Computed values

* rocksalt CsCl (space group Fm-3m): PET-MAD-S 1.6 (machine-learned potential) formation energy -2.26 eV per atom; vs lab value: CsCl (Pm-3m): formation enthalpy = -106.6 kcal/mol (298 K)
* TiNbGeSi$_{3}$ (space group C2), (100) face, 8.4 Å film: DFT (PBEsol) work function 4.35 eV
* wurtzite CdS (space group P63mc): DFT (PBE) lattice constant a 4.203 Å, lattice constant c 6.840 Å; vs lab value: a = 4.14, c = 6.71 Å (wurtzite, 300 K)
* HfN (space group P6$_{3}$mc), (11-20) face, 8.6 Å film: DFT (PBEsol) surface energy 1.35 J/m²
* ordered In$_{0.8}$Ga$_{0.2}$P$_{0.4}$As$_{0.6}$ (space group Imm2), (100) face, 4.2 Å film: DFT (PBE) ionization energy 5.15 eV
* TaPtS$_{3}$Se, atomically thin sheet: DFT (r2SCAN) density of states within about 0.4 eV of the Fermi level 0.458 states/eV per atom
* O3-type NaCrS$_{2}$ (space group R-3m), phosphorus on the sulfur site, 25% P: AM05 (remark: doubtful: the moment doesn't fit the electron count, so bands are partly filled on this k-mesh) calculated gap between filled and empty levels 0.000 eV
* PbCdTe$_{2}$ (space group R-3m), neutral tellurium on the cadmium site, 28-atom cell: DFT (PBEsol) density of states within about 0.4 eV of the Fermi level 0.270 states/eV per atom
* PtCu2 (space group P21/m): DFT (r2SCAN) volume 13.0 Å³ per atom
* β-BaZn2As2 (space group I4/mmm), (101) surface, 3.9 Å film: DFT (PBE) surface energy 0.63 J/m²
* ordered In$_{0.5}$Ga$_{0.5}$S (space group P6$_{3}$mc), atomically thin sheet, 1 layer: PBE+D3(BJ) cleavage energy 0.29 J/m²
* WMoTe4 (space group Pmn21): DFT-LDA density of states within about 0.4 eV of the Fermi level 0.323 states/eV per atom
* CaMnAsBi (space group I-4m2), Ni substituting for Mn, under +3% of biaxial strain in the (001) plane (on the ordered crystal's own axes), 1 in 10: DFT-LDA net spin moment of the cell 2.909 μB, largest spin moment on one atom 3.481 μB
* AlAs, (110) face, 14.1 Å film: HSE06@PBE calculated smallest direct gap 2.086 eV; vs lab value: bulk AlAs (cubic, F-43m): smallest direct gap = 2.95 eV
* CaMgTe$_{2}$ (space group P3m1), (11-20) face, 11.8 Å film: hybrid DFT (HSE06) calculated smallest direct gap 3.244 eV
* ordered Ta$_{0.5}$Nb$_{0.5}$ (space group Pm-3m), (110) face, 7.0 Å film: WC density of states within about 0.2 eV of the Fermi level 1.169 states/eV per atom
* Nb$_{2}$W$_{2}$MoS$_{10}$, atomically thin sheet: hybrid DFT (HSE06) calculated widest gap near the Fermi level 1.312 eV, calculated gap between filled and empty levels 0.000 eV
* ordered Mg$_{0.5}$Cd$_{0.25}$Zn$_{0.25}$O (space group P4mm), (110) face, 8.8 Å film: MACE-MPA-0 (machine-learned potential) surface energy 0.54 J/m²
* Ge4Si3C (space group Cm), (010) surface, 5.6 Å film: PET-OMat-S (machine-learned potential) (remark: doubtful: the cells may differ in a second way, such as a distortion that only some of them made, so their differences needn't come from the stated change) surface energy 0.79 J/m²
* Nb$_{2}$CrFe (space group P4/mmm), (110) face, 4.3 Å film: DFT (PBEsol) magnetic moment 0.41 μB per atom
* KScHfSnO$_{6}$ (space group Pm): hybrid DFT (HSE06) (remark: doubtful: it includes the strain energy of another functional's geometry) energy of mixing from KScSn2O6 and KScHf2O6 in the Pmm2 structure -2.784 meV/atom
* Rb$_{3}$TaO$_{8}$ (space group I-42m), neutral rubidium vacancy (12-fold site), 24-atom cell: DFT (PBEsol) net spin moment of the cell 1 μB, largest spin moment on one atom 0.127 μB
* GaAl4P5 (space group Imm2): PBE+D3(BJ) (remark: doubtful: it includes the strain energy of another functional's geometry) formation energy -0.57 eV per atom
* Ag$_{3}$In$_{2}$BiO$_{6}$ (space group C2/m): DFT (PBEsol) bulk modulus 114 GPa